First-principles data

With r2SCAN+rVV10, we obtain for Tl2Sb4Te (R-3m) a volume of 32 Å³/atom.

With DFT-r2SCAN, we obtain for LaHf4Mo2 (P3) a volume of 22 Å³/atom.

With DFT-r2SCAN, we obtain for Y3B (P6322) a volume of 27 Å³/atom.

Calculations on Pt3S2 (Pnnm) with DFT-PBEsol yield a volume of 16 Å³/atom.

With r2SCAN+rVV10, we obtain for CuFeVSe4 (Imma) a volume of 19 Å³/atom.

With DFT-r2SCAN, we obtain for Nb3N2 (P6322) a volume of 12 Å³/atom.

Calculations on HfNiSe4 (P-3m1) with r2SCAN+rVV10 yield a volume of 22 Å³/atom.

Calculations on NiCuKF6 (Pnma) with r2SCAN+U yield a volume of 14 Å³/atom.